Simulation summary

Ga2Au3Ba (space group P6/mmm) by HISS -> density of states within about 0.4 eV of the Fermi level 0.388 states/eV per atom
CaScTaIr2, (100) film, about 9 Å thick, with Rh for the outermost Ir by MS1 -> work function 3.39 eV
Al2SSe2 (space group Cm) by PBEsol (remark: doubtful: it relaxed to a cell whose proportions differ from the given one's by over 8%) -> volume 23.6 Å³/atom
Al2Nb3ZrC2 (space group P3m1) by r2SCAN -> formation energy -0.66 eV/atom
VAlF5 (space group Immm), (001) surface, 3.8 Å film by HSE06 -> surface energy 1.09 J/m2
Y2CF2, (11-20) film, film thickness ~7 Å, plane indexed on the ordered lattice, Lu replacing the outermost Y atoms by HSEsol -> electron affinity 1.78 eV
MoHfSb4 (space group Cm), As incorporated on the Sb sublattice (next to 3 Hf and 2 Mo), 1 out of 32 by BEEF-vdW (remark: doubtful: it includes the strain energy of another functional's geometry) -> substitution energy -0.20 eV
MnVZr2Ge2 (space group P-4m2), (001) face, film 21.2 angstroms in thickness by PET-OMat-S (machine-learned potential) -> surface energy 1.51 J/m2
Hf5In3 (space group P4/mmm) by r2SCAN+D3(BJ) -> density of states within about 0.2 eV of the Fermi level 0.775 states/eV per atom
In2Rh (space group P4/mmm), Co incorporated on the Rh sublattice, 1 out of 8 by r2SCAN+rVV10 -> substitution energy 1.40 eV
BiRhCa (space group Pnma), (100) face, film 10.9 angstroms in thickness by r2SCAN+SOC -> work function 3.95 eV
Bi2Rh2Y (space group Pmmn) by HSE06 -> theoretical band gap 0.00 eV
Ga2Se2Te (space group I41md), Cl incorporated on the Se sublattice, 1 out of 12 by PET-MAD-S 1.6 (machine-learned potential) -> substitution energy 0.14 eV
cherepanovite (RhAs), (100) face, film 5.6 angstroms in thickness by PBEsol -> surface energy 1.79 J/m2
CdHgS2 (space group I-42d), neutral Cd-on-Hg antisite, 32-atom cell by DD-RSH-CAM -> theoretical widest gap near the Fermi level 1.563 eV, theoretical gap between filled and empty levels 1.563 eV
Sn4Si4C5Ge3 (space group P1), neutral Si-site vacancy (site 1 of 4), supercell size: 32 atoms, reference: pure elements by optB88-vdW (remark: doubtful: it includes the strain energy of another functional's geometry) -> formation energy -1.37 eV
ReZnF6 (space group R-3), (11-20) face, film 12.9 angstroms in thickness by HISS -> electron affinity 4.05 eV
ZnAuCsSe2 (space group C2/m), neutral Cs-site vacancy, 30-atom supercell by B1WC -> theoretical widest gap near the Fermi level 2.714 eV, theoretical gap between filled and empty levels 0.000 eV
Mo8WNb2 (space group C2/m), (001) face, film 20.4 angstroms in thickness by r2SCAN -> mean distance to the nearest neighbour 2.678 Å, distance between the film's outermost nuclei 19.46 Å, shortest distance between two atoms 2.502 Å
CaSrNH (space group Imma) by LDA (remark: doubtful) -> hole mass (harmonic mean over directions) 2.463 m_e
GaPt2Ti3 (space group P4/mmm), neutral Pt-site vacancy, 24-atom supercell by r2SCAN+SOC -> density of states within about 0.4 eV of the Fermi level 0.947 states/eV per atom
RhMnCaP2 (space group I-4m2), (100) face, film 3.9 angstroms in thickness by PBEsol -> net magnetic moment 0.74 μB/atom
Na3N (space group Pm-3m), P substituting for N, 1 in 8 by r2SCAN -> mean distance from the doped site to its 6 nearest neighbours 2.668 Å, change in volume per atom -2.412 %
L12 Rh3Sc, (111) face, film 6.7 angstroms in thickness by rVV10 -> theoretical band gap 0.00 eV
InSc2S (space group R-3m) by PBEsol (remark: without LO-TO splitting) -> highest zone-center phonon frequency 369 cm-1
ScSe2 (space group C2/m), (001) face, film 10.4 angstroms in thickness by PBEsol -> theoretical smallest direct gap 1.029 eV
CaOCl (space group C2/m), sheet, 3 layers by r2SCAN+D3(BJ) -> ionization energy 7.68 eV
B4As3P (space group P-43m) by MGGAC -> onset of strong absorption (10 per μm) 4.117 eV, reflectance at 589 nm 24.84 %, refractive index at 589 nm 2.987, extinction coefficient at 589 nm 0.006, refractive index at 193 nm 4.923, extinction coefficient at 193 nm 3.583
Ir4CaSi2 (space group P42/mnm), (001) face, film 7.6 angstroms in thickness by r2SCAN -> work function 4.60 eV
K2TlGaF6 (space group R-3), Se substituting for F, 1 in 18 by r2SCAN -> mean distance from the doped site to its nearest neighbour 2.598 Å, change in volume per atom 3.070 %
CoTaSi (space group Pnma), Hf incorporated on the Ta sublattice, 1 out of 8 by r2SCAN+SOC -> density of states within about 0.4 eV of the Fermi level 0.433 states/eV per atom
TlKO (space group C2/m), (010) face, film 3.6 angstroms in thickness by HSEsol -> ionization energy 4.67 eV